Simulation summary

RPBE on rescaled r²SCAN geometries predicts that decohesion at a (111) layer of aluminum atoms substituting for copper in Cu (Fm-3m) (6.03 Al per nm² or 1 per 3 primitive cells of the plane, neutral cell, cut between atomic planes 2.06 Å apart) (remark: the same calculation in r2SCAN missed its lab check) has a segregation energy per Al atom from the bulk to the relaxed fracture surface (negative for an embrittler) of -0.10 eV and a relative change in relaxed W_sep vs. the pure crystal of -4.2 %.
RPBE on rescaled r²SCAN geometries gives decohesion at a (111) layer of aluminum atoms substituting for iridium in Ir (Fm-3m) (3.91 Al per nm² or 1 per 4 primitive cells of the plane, neutral cell, cut between atomic planes 2.22 Å apart) (remark: the same calculation in r2SCAN missed its lab check) a segregation energy per Al atom from the bulk to the relaxed fracture surface (negative for an embrittler) of 0.00 eV and a relative change in relaxed W_sep vs. the pure crystal of 0.0 %.